Within r2SCAN+rVV10, a free-standing (001) film of 2 cation layers cut from polar orthorhombic (Pca21) ZrO2 (polar axis c, with 1 × (OH⁻ added on the positive face and H⁺ added on the negative face) per 27 Å² cell) (remark: the same calculation in HSE06 missed its lab check; it may have no barrier to the lower form; sensitive to the arrangement of H; only metastable; the k-mesh can miss a band edge) is found to have an ionisation energy (from the bulk band edge, polarization's positive face) of 6.91 eV and an ionisation energy (from the bulk band edge, polarization's negative face) of 6.62 eV. the gas-phase reaction Al(iPr-amd)Cl2 → AlCl2 + iPr-amd (iPr-amd: N,N'-diisopropylacetamidinate) was studied in r2SCAN-D4//PBE0-D3(BJ) (remark: not checked against measurements), where its reaction enthalpy at 298 K equals 501.9 kJ/mol. Within PBEsol, the band of the bend of OH bonded to Hf and Si (one mode per cell) at the reacting site before the step O-H* + O-HfCl3* → (O)2HfCl2* + HCl (earlier: HfCl4 binds at O-H and loses Cl as HCl) on amorphous SiO2 with 4.1 OH per nm² (1.5 nm² cell) (remark: not checked against measurements; one small patch, and a learned potential made the glass) is found to have an infrared intensity (per cell, field normal to the surface) of 89 km/mol. V_O + 1H defect complex in a-InGaZnO<sub>4</sub> (270 K/ps quench) (one H–Ga bond (1.71 Å) and one H–In bond (1.97 Å), first O neighbour of H at 2.42 Å, defect in the +1 charge state) was studied in r2SCAN (remark: a learned potential made the glass; this method's wavenumbers just missed their lab check), where its highest harmonic wavenumber of H equals 1595 cm-1 and its Bader charge of H equals -0.50 e.